At the GGA-PBEsol level, a (100) slab of Pd₅Cu₂ (C2/m) (thickness t = 10.9 Å) (remark: doubtful: it includes the strain energy of another functional's geometry) shows a surface energy of 1.87 J/m².

At the PET-MAD-S 1.6 (machine-learned potential) level, a (11-20) slab of InGaNAs (P3m1) (thickness t = 7.5 Å) shows a surface energy of 0.56 J/m².